We ran r2SCAN on F on O's site next to Y on Zr's site in HfZrO4 (space group Pc) (polar orthorhombic phase, Hf and Zr in alternate (001) planes, charge -2, on the O site with 2 Zr at 2.04 to 2.16 Å and 1 Hf at 2.13 Å, atom: Y with 1 F at 2.19 Å and 6 O at 2.21 to 2.41 Å, part of the defect) and found that its Y Bader charge q (ground state) is 2.23 e.
When an O atom (bonded to 2 In and 2 Zn; 2.75 Å from the defect) at an O vacancy holding one H (charge -1; as H on metal; the missing O was bonded to 1 Ga and 2 Zn; nearest metals Zn at 1.4 Å, Ga at 1.8 Å, Zn at 2.0 Å, Zn at 3.4 Å and In at 3.6 Å) in amorphous In-Ga-Zn oxide (In:Ga:Zn = 1:1:4) is calculated with HSE06 on r²SCAN geometries (remark: such values missed their lab check; a learned potential made the glass; it may ionize in a larger cell; metals trap two of the electrons, and in HSE06 such forms are almost never as stable as charge +1), the C_Q(¹⁷O) is 1.22 MHz.
We ran HSE06 on Cd_{Ge} in rutile germanium oxide (space group P42/mnm) and found that its spectral width of the emission at T = 300 K (e⁻ capture, initial q = -1) is 0.59 eV.
When the reaction N2H4* → 2 NH2* on Ir(211) precovered with 1.6 (MeCp) per nm² (1.82 nm² cell) is calculated with optB88-vdW//rev-vdW-DF2 (remark: the same calculation in rev-vdW-DF2 missed its lab check on clean surfaces' barriers; the clean surface's cell may differ in width), the ΔΔE_TS (covered − clean, each vs. gas phase) is 0.42 eV.